Compound & Symmetry & Functional & Intensity reflection coefficient at 450 nm [%] & Intensity reflection coefficient at 550 nm [%] & Intensity reflection coefficient at 633 nm [%] & Intensity reflection coefficient at 650 nm [%] \\
\hline
CaPt2Al9 & I41/amd & DFT-r2SCAN & 63 & 65 & 67 & 68 \\
Nb4C2SbP & P-6m2 & DFT-r2SCAN & 52 & 58 & 54 & 54 \\
MgPt & P4/mmm & DFT-r2SCAN & 64 & 69 & 70 & 71 \\
LaPt$_3$Si & I4mm & DFT-r2SCAN & 46 & 53 & 50 & 51 \\
Ag$_2$In$_3$IrY$_3$ & P-62m & DFT-r2SCAN & 46 & 57 & 49 & 48 \\
Cu$_2$Pt$_5$W & I4/mmm & DFT-r2SCAN & 63 & 62 & 65 & 65 \\
BaIn$_5$ & Cmmm & DFT-r2SCAN & 71 & 77 & 79 & 79 \\
Au$_6$CuSb & P4/mmm & DFT-r2SCAN & 58 & 66 & 70 & 72 \\
AuPd$_2$Pt$_4$ & C2/m & DFT-r2SCAN & 69 & 74 & 77 & 77 \\
RhTa$_2$Te$_6$ & C2/m & r2SCAN+rVV10 & 36 & 38 & 40 & 40 \\
Al$_2$Ga$_3$La$_3$ & Cmcm & DFT-r2SCAN & 49 & 50 & 51 & 51 \\
B$_2$CoFeLa & I-4m2 & DFT-r2SCAN & 37 & 42 & 48 & 49 \\
Fe$_4$InZr & F-43m & DFT-r2SCAN & 49 & 55 & 58 & 57 \\
NpAu2Si2 & I4/mmm & DFT-r2SCAN & 48 & 51 & 50 & 50 \\
BClEu$_2$N$_2$ & R-3m & DFT-r2SCAN & 11 & 13 & 18 & 18 \\
AsBLaRh$_3$ & Cmcm & DFT-r2SCAN & 45 & 47 & 49 & 50 \\
RhTi$_2$V & P4/mmm & DFT-r2SCAN & 46 & 53 & 58 & 59 \\
ZnGa6Al12 & R-3 & DFT-r2SCAN & 88 & 88 & 87 & 87 \\
Y2HfPt2 & P4/mbm & DFT-r2SCAN & 50 & 55 & 55 & 54 \\
Pd$_5$Pt$_6$Ti & Immm & DFT-r2SCAN & 68 & 71 & 72 & 72 \\
AlHf$_2$Zr & P4/mmm & DFT-r2SCAN & 58 & 60 & 58 & 57 \\
Au$_3$Rb$_2$Tl & Pmma & DFT-r2SCAN & 49 & 53 & 56 & 56 \\
Mg$_3$Pd & P6$_3$cm & DFT-r2SCAN & 70 & 70 & 74 & 74 \\
B$_2$BaRh$_2$ & I4/mmm & DFT-r2SCAN & 35 & 38 & 37 & 37 \\
Cu$_2$GeNi & I4/mmm & DFT-r2SCAN & 55 & 60 & 66 & 68 \\
CoRuScZr & F-43m & DFT-r2SCAN & 49 & 53 & 50 & 50 \\
CaCu & P6$_3$/mmc & r2SCAN+rVV10 & 47 & 74 & 74 & 73 \\
lanthanum tristannide & P6$_3$/mmc & DFT-r2SCAN & 62 & 64 & 69 & 69 \\
Ir$_3$TiZn$_2$ & Cmmm & DFT-r2SCAN & 52 & 49 & 50 & 49 \\
As$_4$La$_2$Rh$_4$Sr & Pmmm & DFT-r2SCAN & 44 & 47 & 48 & 48 \\
Ca4Pt2Zn3 & C2/m & DFT-r2SCAN & 53 & 65 & 64 & 64 \\
LiPrSn & P6$_3$mc & DFT-r2SCAN & 38 & 44 & 50 & 50 \\